First-principles data

Calculations on PbTi3O7(001) [P21/m] on a CaF2(111) [Fm-3m] substrate with r²SCAN+rVV10 yield a work per unit area to separate the interface into two free surfaces of 1.13 J/m^2, a shortest nearest-neighbor distance across the interface of 2.02 Å and a potential step due to the interface dipole of 0.894 eV.